DFT results

Compound; Space group; Functional; Result
MgAg6Ge; P4/mmm; r2SCAN; "interband contribution to ε2 at 3 eV 7.9; interband contribution to ε2 at 5 eV 3.9"
Ce5Ge3C; Pm; r2SCAN; "number of electrons in occupied 5d states per Ce atom 2.1; number of electrons in occupied 4f states per Ce atom 1.1; occupied Ce 4f band center relative to the Fermi level -0.55 eV; number of electrons in occupied 4s states per Ge atom 1.4; occupied Ge 4s band center relative to the Fermi level -7.80 eV; number of electrons in occupied 4p states per Ge atom 2.9"